First-principles data

According to r2SCAN+rVV10, RbCsSiTeS2 (C2/m) has an energy above hull (E_hull) of 7 meV per atom, a cohesive energy Ec of 3.68 eV per atom, a mass density of 3.53 g cm⁻³ and an energy of formation including the spin-orbit interaction of -1.160 eV per atom.